* Sr3MgNb2O9 in P-3m1: r²SCAN (remark: without LO-TO splitting) ω_max(Γ) 854 1/cm
* ordered AlP0.5As0.5 in R3m: PBEsol volume per atom 21.7 A^3/atom